Calculations on WVSi2 [#26] with DFT-LDA yield a DOS within ~0.2 eV of EF of 0.899 states/eV per atom and a maximum local spin moment of 0.001 Bohr magnetons. Calculations on ordered W0.5Mo0.5 [#67] (P = 6 GPa) with DFT-LDA yield a DOS within ~0.2 eV of EF of 0.559 states/eV per atom and a mean magnitude of the group velocity on the Fermi surface of 7.489 10⁵ m/s. Calculations on AlBP2 [#164] (P = 2 GPa) with DFT (r2SCAN) yield a DOS within ~0.2 eV of EF of 0.279 states/eV per atom. With PBE+D3, we obtain for Ag3Sn [#187] a DOS within ~0.2 eV of EF of 0.272 states/eV per atom and a mean magnitude of the group velocity on the Fermi surface of 12.69 10⁵ m/s. With DFT-LDA, we obtain for HfTa2Fe [#123] a DOS within ~0.2 eV of EF of 0.883 states/eV per atom, a mean magnitude of the group velocity on the Fermi surface of 3.534 10⁵ m/s, a spin polarization near the Fermi level of 0.09 % and a maximum local spin moment of 0.545 Bohr magnetons. Calculations on rock-salt HfN (P = 10 GPa) with DFT (PBE) yield a DOS within ~0.2 eV of EF of 0.301 states/eV per atom and a mean magnitude of the group velocity on the Fermi surface of 10.93 10⁵ m/s. Calculations on Sc2VN3 [#164] (+1.2% [11-20] uniaxial strain) with DFT (PBE) yield a DOS within ~0.2 eV of EF of 0.275 states/eV per atom. With WC+SOC, we obtain for B2 RuAl ((111) in-plane biaxial strain of +0.75%) a DOS within ~0.2 eV of EF of 0.781 states/eV per atom and a mean magnitude of the group velocity on the Fermi surface of 5.523 10⁵ m/s. Calculations on GeSb2Se2Te2 [#166] with WC yield a DOS within ~0.2 eV of EF of 0.429 states/eV per atom. With DFT (PBE), we obtain for B2 CoAl [#221] (+1.5% [001] uniaxial strain) a DOS within ~0.2 eV of EF of 0.412 states/eV per atom. With LAK, we obtain for TaOSe [Cmmm] a DOS within ~0.2 eV of EF of 0.401 states/eV per atom. With DFT (PBE), we obtain for Sr2CdAlBi4 [#119] a DOS within ~0.2 eV of EF of 0.248 states/eV per atom. Calculations on ordered Zr0.5Ti0.5N [#166] (P = 10 GPa) with PBE+SOC yield a DOS within ~0.2 eV of EF of 0.381 states/eV per atom. Calculations on Mg3B5C [#38] with vdW-DF-cx yield a DOS within ~0.2 eV of EF of 0.152 states/eV per atom. Calculations on CsCl-type RuSi [#221] (applied [001]–[110] shear of +2.4%) with DFT (PBEsol) (remark: doubtful) yield a DOS within ~0.2 eV of EF of 0.118 states/eV per atom. With DFT (PBEsol), we obtain for ordered Zr0.5Ti0.5TaSi2 [#25] (remark: doubtful) a DOS within ~0.2 eV of EF of 0.480 states/eV per atom. With DFT-LDA, we obtain for SnGe [P-3m1] a DOS within ~0.2 eV of EF of 0.053 states/eV per atom. Calculations on CuFeI4 [#8] (ε_biax = -4.5% in the (001) plane, all other strains zero) with rev-vdW-DF2 yield a DOS within ~0.2 eV of EF of 1.062 states/eV per atom, a spin polarization near the Fermi level of -27.08 %, a maximum local spin moment of 3.284 Bohr magnetons, a strain energy of 27.25 meV per atom and an average in-plane stress (σxx + σyy)/2 (tensile > 0) of -3.495 GPa. Calculations on PtNi3Si4 [#6] ((001) in-plane biaxial strain of +0.5%) with DFT (PBE) yield a DOS within ~0.2 eV of EF of 0.304 states/eV per atom, a strain energy of 0.539 meV per atom and an average in-plane stress (σxx + σyy)/2 (tensile > 0) of 1.345 GPa. Calculations on Hf3Co3Ge2Si [#174] with DFT (PBEsol) yield a DOS within ~0.2 eV of EF of 0.657 states/eV per atom and a spin polarization near the Fermi level of 0.97 %. Calculations on SbTe [#194] with AM05 (remark: doubtful) yield a DOS within ~0.2 eV of EF of 0.727 states/eV per atom. With LDA+U, we obtain for Sr2Co2O5 [#123] (spin polarization neglected) a DOS within ~0.2 eV of EF of 1.109 states/eV per atom. With DFT (r2SCAN), we obtain for HfTaWC [P-6m2] a DOS within ~0.2 eV of EF of 0.778 states/eV per atom. Calculations on NbP [#187] ((0001) in-plane biaxial strain of +1.5%) with DFT (PBE) yield a DOS within ~0.2 eV of EF of 0.295 states/eV per atom, a mean magnitude of the group velocity on the Fermi surface of 3.208 10⁵ m/s, a strain energy of 6.018 meV per atom and an average in-plane stress (σxx + σyy)/2 (tensile > 0) of 3.737 GPa. Calculations on NbMoSSe3 [P3m1] (+1% biaxial strain in the (0001) plane) with PBE+SOC yield a DOS within ~0.2 eV of EF of 0.460 states/eV per atom. With DFT (r2SCAN), we obtain for ReSSe [#164] (lattice fixed to that of NbSSe) a DOS within ~0.2 eV of EF of 0.936 states/eV per atom. With DFT (r2SCAN), we obtain for Ti3PtSi4 [Pm] a DOS within ~0.2 eV of EF of 0.559 states/eV per atom. Calculations on Cr2CoGa [Fm-3m] with optB88-vdW yield a DOS within ~0.2 eV of EF of 1.145 states/eV per atom, a mean magnitude of the group velocity on the Fermi surface of 1.803 10⁵ m/s, a spin polarization near the Fermi level of 60.48 % and a maximum local spin moment of 2.244 Bohr magnetons. Calculations on Ta2RuNiSi2 [#166] (lattice fixed to that of Hf2RuNiSi2) with DFT (PBEsol) yield a DOS within ~0.2 eV of EF of 0.471 states/eV per atom. Calculations on Pb2BiNbO6 [P4/mmm] with LAK yield a DOS within ~0.2 eV of EF of 0.168 states/eV per atom. Calculations on Hf2Au [#139] ((001) in-plane biaxial strain of +1.5%) with optB88-vdW yield a DOS within ~0.2 eV of EF of 0.425 states/eV per atom, a mean magnitude of the group velocity on the Fermi surface of 4.264 10⁵ m/s, a strain energy of 4.217 meV per atom and an average in-plane stress (σxx + σyy)/2 (tensile > 0) of 2.175 GPa. With DFT (PBE), we obtain for CoNi3Si4 [#6] (+2% [010] uniaxial strain) a DOS within ~0.2 eV of EF of 0.293 states/eV per atom and a σ_uniaxial (tensile > 0) of 0.668 GPa.